Calculated properties

The (102) surface of LaAsTe (Pnma) was studied in r2SCAN+D4 (remark: may be polar), where its surface energy equals 0.80 J/m2.

Within r2SCAN, the (011) surface of Ag2HgGeSe3S (P1) is found to have a surface energy of 0.26 J/m2.

Within r2SCAN+rVV10, the (0001) surface of CoC6N6H3 (P-31m) (no spin) is found to have a surface energy of 0.40 J/m2.

The (100) facet of SrAg2GeSe4 (I222) was studied in r2SCAN, where its surface energy equals 0.31 J/m2.

Within r2SCAN+rVV10, the (100) facet of PrCrSe3 (Pnma) is found to have a surface energy of 0.84 J/m2.

The (111) facet of Ag4(SO4)Se (P213) was studied in r2SCAN (remark: may be polar), where its surface energy equals 0.46 J/m2.

The (010) facet of Zn2BeO3 (Cmc21) was studied in r2SCAN+rVV10, where its surface energy equals 1.42 J/m2.

The (310) surface of Y2InGa2 (P4/mbm) was studied in r2SCAN, where its surface energy equals 1.20 J/m2.

The (10-12) facet of La2LuSe3 (P-3m1) was studied in r2SCAN, where its surface energy equals 0.53 J/m2.

The (211) facet of In2SiTe (I-42d) was studied in r2SCAN+rVV10, where its surface energy equals 0.67 J/m2.

Within r2SCAN, the (113) surface of SrAg6Sn2 (P4/mmm) is found to have a surface energy of 0.76 J/m2.

Within r2SCAN, the (100) facet of defect chalcopyrite ZnGa2S4 is found to have a surface energy of 0.62 J/m2.

The (110) surface of CrNb(P2O7)2 (P1) was studied in r2SCAN+U, where its surface energy equals 1.19 J/m2.

Within r2SCAN+rVV10, the (001) facet of LaCuOTe (P4/nmm) is found to have a surface energy of 0.89 J/m2.

Within r2SCAN+rVV10, the (110) facet of NaAlTe2 (I4/mcm) is found to have a surface energy of 0.26 J/m2.

Within r2SCAN, the (0001) surface of BaInGeF (P3m1) (remark: may be polar) is found to have a surface energy of 0.50 J/m2.

The (010) facet of wurtz-stannite Cu2HgSiS4 was studied in r2SCAN+rVV10, where its surface energy equals 0.37 J/m2.

The (111) facet of K2N2Cl (C2/m) was studied in r2SCAN+rVV10, where its surface energy equals 0.21 J/m2.

The (100) facet of AgMg2InS4 (Pmn21) was studied in r2SCAN+rVV10, where its surface energy equals 0.66 J/m2.

Within r2SCAN, the (102) facet of Nb2V3Si4 (P21/c) is found to have a surface energy of 2.21 J/m2.

The (10-11) facet of α-Ti3SiC2 was studied in r2SCAN+rVV10, where its surface energy equals 2.60 J/m2.

Within r2SCAN+rVV10, the (11-20) surface of LaPd3H6 (R3) is found to have a surface energy of 0.90 J/m2.

Within r2SCAN+rVV10, the (103) facet of Ag3InGa2Se6 (I-4) is found to have a surface energy of 0.48 J/m2.

The (001) facet of KAuO2 (Pmmm) was studied in r2SCAN+rVV10, where its surface energy equals 0.67 J/m2.

The (31-1) facet of Ca2Sn3O8 (C2/m) was studied in r2SCAN, where its surface energy equals 0.98 J/m2.

The (011) facet of Zn(N3)2 (P21/c) was studied in r2SCAN+rVV10, where its surface energy equals 0.23 J/m2.

The (11-20) facet of Mn4Fe3Al (R-3m) was studied in r2SCAN, where its surface energy equals 1.97 J/m2.

Within PBEsol, the (01-13) surface of HfTiN (P3m1) is found to have a surface energy of 2.30 J/m2.

Within r2SCAN, the (111) facet of L12 YAl3 (Pm-3m) is found to have a surface energy of 1.28 J/m2.

The (0001) facet of In3Sn10Bi3 (P-62m) was studied in r2SCAN+rVV10, where its surface energy equals 0.36 J/m2.

The (101) facet of ordered Cd0.5Zn0.5GeP2 (I-4) was studied in r2SCAN, where its surface energy equals 0.79 J/m2.

The (201) facet of B4C (Cm) was studied in r2SCAN (remark: may be polar), where its surface energy equals 3.62 J/m2.